Calculated properties

Calculations on monoclinic ordered Sb2S0.5Te2.5 in Cm with r²SCAN+D4 yield a heat of formation of -0.14 eV per atom.
Calculations on monoclinic ordered Mg0.2Zn0.8Se0.8Te0.2 in Cm with r²SCAN+D3(BJ) yield a heat of formation of -0.88 eV per atom.
Calculations on In2AlGaSSe3 in Pm with PBEsol+D3(BJ) yield a heat of formation of -0.58 eV per atom.
Calculations on epsilon1-Cu3Ge with r2SCAN yield a heat of formation of 0.02 eV per atom.
Calculations on HfAuN in Pmmn with PET-OMat-S (machine-learned potential) (remark: doubtful) yield a heat of formation of -1.16 eV per atom.
With r2SCAN, we obtain for hexagonal Pt3Si2Sr in P63/mmc a heat of formation of -0.88 eV per atom.
Calculations on monoclinic Cl2HTl in P21/m with PBEsol (remark: doubtful: it includes the strain energy of another functional's geometry) yield a heat of formation of -0.77 eV per atom.
With HSE06, we obtain for tetragonal Pd4RhTi5 in P4/mmm (remark: doubtful: it includes the strain energy of another functional's geometry) a heat of formation of -0.62 eV per atom.